We ran DFT-r2SCAN on Ga2CuRu (Cmme) and found that its quadrupole coupling size (Cu) is 10.1 MHz and its highest NQR line (Cu) is 5.07 MHz.